Simulation summary

Calculations on a Ga atom (neighbours O at 1.85, 1.85, 1.87 and 1.88 Å; nearest metal In at 3.06 Å; 3.54 Å from the defect) at an O vacancy holding one H (charge 0; as H on metal; the missing O was bonded to 2 In and 1 Ga; nearest metals Ga at 1.7 Å, In at 2.7 Å, Zn at 3.3 Å, Ga at 3.3 Å and In at 3.4 Å) in a-InGaZnO₄ (low density, 4.75 g/cc) with r2SCAN meta-GGA (remark: a learned potential made the glass) yield a s-like net spin within the atom's PAW radius of 0.004 electrons, a spin-up minus spin-down p occupancy of the atom's PAW sphere of 0.000 electrons and a d spin density integrated over the atom's PAW sphere of 0.002 electrons.
Calculations on a surface O atom (bonded to Si, and to Sn of the adsorbate; 0.4 Å below the adsorbate-free surface's top heavy atom) beside the adsorbed product of the step O-Sn(NMe2)3* → O-SnH(NMe2)2* + MeN=CH2 (earlier: Sn(NMe2)4 binds at O-H and loses NMe2 as HNMe2) on α-cristobalite SiO₂(101) surface with 4.9 single silanol groups per nm² (adsorbed at a surface density of 0.61 × 10¹⁴ per cm²) with r2SCAN+rVV10 (remark: the product may have lower forms) yield a bond length d(O-Si) of 1.60 Å and a distance from surface O to the bonded Sn atom of the adsorbate of 1.95 Å.